rev-vdW-DF2 predicts that Zn5Ge3O8 [Cm, monoclinic] has a ΔEf of -1.29 eV/atom.
PBE predicts that Cu2NI [I-4m2, tetragonal] (under an applied pressure of 2 GPa) has a theoretical electronic band gap of 0.00 eV.
mBJ predicts that Rb2CaH4 [I4/mmm] has a hole conductivity effective mass (directional harmonic mean) of 3.089 m_0.
HSE06@PBE predicts that HZO (HfZrO4) [C2/m, monoclinic] (+1% (010) biaxial strain) has a theoretical electronic band gap of 5.35 eV.
r2SCAN predicts that Mg4SnSiO8 [F-43m, cubic] (-1.5% (001) biaxial strain) (remark: doubtful) has a hole conductivity effective mass (directional harmonic mean) of 3.087 m_0.
LDA predicts that tantalum nickel sulfide (Ta2NiS5) [Cmcm, orthorhombic] (+0.5% (010) biaxial strain) has an energy relative to the unstrained structure of 0.569 meV per atom and a half-trace of the in-plane stress tensor (compression negative) of 1.015 GPa.
PBE predicts that SiGe3N4O2 [P1, triclinic] (+1.6% axial strain in the [010] direction) has a maximum first-shell Si–neighbour separation r_max of 1.753 angstrom and a mean transverse strain ε_trans of -0.390 %.
PBEsol gives TaOSe [Pmn21, orthorhombic] an atomic volume of 16.5 Å³/atom.
PBEsol predicts that Ca3NCl3 [Pm-3m, cubic] has a lattice parameter a of 5.321 angstrom, a density of 2.651 g/cm³, a ⟨dNN⟩ of 2.661 angstrom, a smallest first-neighbour distance of calcium of 2.661 angstrom and a maximum first-shell Ca–neighbour separation r_max of 2.661 angstrom.
Measurements on SiS2 (Ibam) find a formation enthalpy of -250.6 kJ/mol (298 K). r2SCAN predicts that silicon disulfide (SiS2) [P6222, hexagonal] has a ΔEf of -0.48 eV/atom.
PET-MAD-S 1.6 (machine-learned potential) gives Hg5S3Se2 [R3m, rhombohedral] (remark: without LO-TO splitting) a top zone-centre optical mode of 263 cm-1.
HSE06@PBE predicts that orthorhombic cesium lead bromide has a theoretical electronic band gap of 3.67 eV.
revTPSS gives beryllium selenide (BeSe) [P42/mnm, tetragonal] an atomic volume of 18.1 Å³/atom.
PBEsol predicts that MgCuPI [Pmm2, orthorhombic] has an atomic volume of 25.1 Å³/atom.
PBE+U predicts that Ag2NiGeO4 [Pc, monoclinic] has a ΔEf of -1.17 eV/atom.
PBE gives Fe2Pt3Ni3 [Cmmm] a magnetic moment per atom of 1.20 μB per atom.